CaPTe3 in R-3 by r²SCAN+rVV10 -> ρ_calc 4.55 g/cc, cohesive energy (E_coh) 3.33 eV per atom
Ac-Mg-Ir compound Ac₈Mg₇Ir₄ in P3̄, no. 147 by r²SCAN+rVV10 -> ρ_calc 7.34 g/cc, E_compound − E_competing phases 79 meV per atom, cohesive energy (E_coh) 4.22 eV per atom, D(EF) 0.55 per eV per atom
Sr7PtTa32O88 in P1, no spin by r2SCAN -> ρ_calc 7.91 g/cc, cohesive energy (E_coh) 7.23 eV per atom
Ba3Cr4P4 in I4/mmm by r²SCAN+rVV10 -> ρ_calc 4.62 g/cc, E_compound − E_competing phases 42 meV per atom, cohesive energy (E_coh) 4.08 eV per atom, D(EF) 0.52 per eV per atom
Li₆Mg₅Ni₁₄Cu₄Bi₁₆ in R3̄m, no. 166 by r2SCAN -> ρ_calc 8.62 g/cc, E_compound − E_competing phases 89 meV per atom, cohesive energy (E_coh) 3.12 eV per atom, D(EF) 0.39 per eV per atom
CsCu₆O₈ (cesium copper oxide) in Pmmm, no. 47 by r2SCAN -> ρ_calc 4.79 g/cc, E_compound − E_competing phases 26 meV per atom, cohesive energy (E_coh) 3.91 eV per atom, D(EF) 0.22 per eV per atom
La2SnSb2Te2Se in P4/nmm by r²SCAN+rVV10 -> ρ_calc 6.75 g/cc, cohesive energy (E_coh) 4.43 eV per atom, D(EF) 0.235 per eV per atom
Fe8AuB8 in Pmmn by r2SCAN -> ρ_calc 8.25 g/cc, E_compound − E_competing phases 27 meV per atom, cohesive energy (E_coh) 5.53 eV per atom, D(EF) 0.45 per eV per atom
VSb4S8 in I-4m2 by r2SCAN -> ρ_calc 3.82 g/cc, E_compound − E_competing phases 99 meV per atom, cohesive energy (E_coh) 3.34 eV per atom, D(EF) 0.23 per eV per atom
Ba₂₀O₁₉(O₂) in I4/m, no. 87 by r2SCAN -> ρ_calc 5.93 g/cc, E_compound − E_competing phases 8 meV per atom, cohesive energy (E_coh) 5.15 eV per atom
ScNi₂P₂ (scandium nickel phosphide) in I4/mmm, no. 139 by r2SCAN -> ρ_calc 5.77 g/cc, E_compound − E_competing phases 6 meV per atom, cohesive energy (E_coh) 5.03 eV per atom, D(EF) 0.28 per eV per atom
K-Co-Ga compound KCoGa₄ in Pmma, no. 51 by r²SCAN+rVV10 -> ρ_calc 5.24 g/cc, E_compound − E_competing phases 124 meV per atom, cohesive energy (E_coh) 3.11 eV per atom, D(EF) 0.42 per eV per atom